Simulation summary

crystal & symmetry & system & method & remark & result \\
\hline
VW3Cr4 & P4/mmm & - & SevenNet-l3i5 (machine-learned potential) & without LO-TO splitting & highest optical phonon frequency at Γ 298 cm^-1 \\
Y$_3$Te$_2$S$_2$(001) slab & C2/m, no. 12 & 21.5-Å-thick slab & PET-OMat-S (machine-learned potential) & - & surface formation energy 0.29 J m-2 \\
zinc-blende ZnPo(110) slab & - & 6.7-Å-thick slab & HISS & - & calculated minimum direct band gap 1.985 eV \\
Sr$_2$Bi$_2$O$_5$ & Pnma, no. 62 & cadmium-for-bismuth substitution (Cd$_{\mathrm{Bi}}$) (site 2 of 2), substituted fraction x = 1/8 & r²SCAN & - & lattice parameter a 14.39 angstrom; b 6.163 angstrom; length of lattice vector c 7.644 angstrom; ⟨d⟩ from the doped site to its 3 NNs 2.077 angstrom; ΔV$_{atom}$/V$_{atom}$ -0.676 % \\
NiCuAl$_2$(110) slab & Fm-3m, no. 225 & 6.2-Å-thick slab & r²SCAN & - & mean nearest-neighbour distance 2.483 angstrom; film thickness measured between the outermost atomic centers 4.262 angstrom; shortest interatomic contact 2.428 angstrom \\
LaNiCuSi$_2$(100) slab & P4/nmm, no. 129 & 4.1-Å-thick slab & r2SCAN+rVV10 & - & surface formation energy 1.59 J m-2 \\
K$_2$Ni$_3$S$_4$(010) slab & Fddd, no. 70 & 9.9-Å-thick slab & PBEsol & - & surface formation energy 0.92 J m-2 \\
Hf$_4$Zr$_3$N$_7$ & C2/m, no. 12 & neutral zirconium vacancy (V$_{\mathrm{Zr}}$) (site 1 of 2), supercell of 42 atoms & HSE06 & - & density of states within about 0.4 eV of the Fermi energy 0.244 states/eV per atom \\
Sr$_2$Ca$_2$Bi$_2$S(100) slab & I4/mmm, no. 139 & 12.9-Å-thick slab & HSE06 & - & valence band maximum below the vacuum level 3.25 eV \\
L12 Ni3Ge & Pm-3m & (111) surface, 4.1 Å film & r²SCAN & - & mean nearest-neighbour distance 2.440 angstrom; film thickness measured between the outermost atomic centers 2.206 angstrom; shortest interatomic contact 2.419 angstrom \\
Pt$_2$AgGa$_2$(100) slab & P4/mbm, no. 127 & 3.7-Å-thick slab & r²SCAN & - & density of states within about 0.2 eV of the Fermi energy 0.452 states/eV per atom \\
InGa3P2As2 & P3m1 & neutral As vacancy (next to 4 Ga), 32-atom cell, from the pure elements & r²SCAN & - & formation enthalpy 3.54 eV \\